Simulation summary

## Zr2TiNbN4 [P-6m2], (11-20) surface, 7.6 Å film
r2SCAN+rVV10 results
remark: doubtful: it includes the strain energy of another functional's geometry
surface formation energy: 2.83 J m⁻²

## VCo2NiSi5 [P3m1], (11-20) surface, 7.5 Å film
DFT (PBEsol) results
surface formation energy: 2.17 J m⁻²

## Sc₂AsSb [P4/mmm], (110) surface plane, thickness t = 16.9 Å
r2SCAN meta-GGA results
surface formation energy: 0.57 J m⁻²

## Ni₅GeAs₂ [Immm], (001) surface plane, thickness t = 5.6 Å
r2SCAN+rVV10 results
surface formation energy: 1.51 J m⁻²

## alpha-AgVO₃ [C2/c], (001) surface plane, thickness t = 7.9 Å
LDA+U results
remark: doubtful: it includes the strain energy of another functional's geometry
surface formation energy: 0.65 J m⁻²

## MnAu₅Cu₆ [Immm], (001) surface plane, thickness t = 11.8 Å
SevenNet-0 (machine-learned potential) results
surface formation energy: 0.91 J m⁻²

## Ti₃InS₆ [R3̄], (112̄0) surface plane, thickness t = 11.6 Å
r2SCAN meta-GGA results
surface formation energy: 0.39 J m⁻²

## La2Zr2O5Te2 [I4/mmm], (101) surface, 12.2 Å film
N12 results
remark: doubtful: it includes the strain energy of another functional's geometry
surface formation energy: 0.66 J m⁻²